First-principles data

At the DFT (r2SCAN) level, an O atom (neighbours Ga at 1.83 Å (which has 4 O), In at 2.10 Å (3 O), In at 2.23 Å (6 O); 4.22 Å from the defect) at an O vacancy holding one H (charge 0; as H on metal; the missing O was bonded to 2 In and 1 Zn; nearest metals Zn at 1.9 Å, In at 2.2 Å, In at 2.2 Å, In at 3.2 Å and Zn at 3.2 Å) in low-density a-InGaZnO4 (ρ = 5.53 g/cm³) (remark: not checked against measurements; a learned potential made the glass; it may ionize in a larger cell; this form is never the stable one in HSE06) shows an oxygen-17 isotropic hyperfine coupling (HFC) of -79.0 MHz, a principal value of A(¹⁷O) with the smallest magnitude of -68.0 MHz, an oxygen-17 principal hyperfine parameter A of intermediate magnitude of -68.0 MHz and a ¹⁷O hyperfine coupling Azz (largest-magnitude principal value) of -102 MHz.